Calculated properties

LiAlSiO4 [I-4] (pair: Al Si) was studied in PET-MAD, in a cluster expansion on structures that the potential relaxed and DFT didn't (remark: or higher), where its complete disordering temperature (MLIP-based cluster expansion) equals 4000 K.